Calculated properties

1. cubic CaIr$_3$B (Pm$\bar{3}$m, no. 221): DFT (PBEsol) θ$_D$ from elastic constants 398.5 K
2. tetragonal WCuNi$_2$ (I$\bar{4}$m2, no. 119): DFT (PBEsol) θ$_D$ from elastic constants 340.8 K
3. Ti3CuB4 (Pmmm, No. 47): DFT (PBEsol) θ$_D$ from elastic constants 899.6 K
4. Li2NaAuO (P4/mmm): DFT (PBEsol) θ$_D$ from elastic constants 293.1 K
5. monoclinic CuAlS$_2$ (copper aluminum sulfide) (C2, no. 5): DFT (PBEsol) θ$_D$ from elastic constants 259.9 K
6. orthorhombic Ga$_2$BAs$_2$Sb (Imm2, no. 44): PET-OMat-S+D3(BJ) (machine-learned potential) θ$_D$ from elastic constants 341.9 K
7. orthorhombic Zr$_2$Co$_2$Ni (Immm, no. 71): DFT (PBEsol) θ$_D$ from elastic constants 288.1 K
8. tetragonal CaAu$_2$In (P4/mmm, no. 123): GAM θ$_D$ from elastic constants 180.7 K
9. orthorhombic LaGaAl (Amm2, no. 38): PET-OMat-S (machine-learned potential) θ$_D$ from elastic constants 340.6 K
10. cubic Ba$_2$SnPbO$_6$ (Fm$\bar{3}$m, no. 225): DFT (PBEsol) θ$_D$ from elastic constants 429.7 K
11. TaCu5 (Cmmm): DFT (PBEsol) θ$_D$ from elastic constants 309.3 K
12. orthorhombic Zr$_7$Cr (Cmmm, no. 65): DFT (PBEsol) θ$_D$ from elastic constants 270.0 K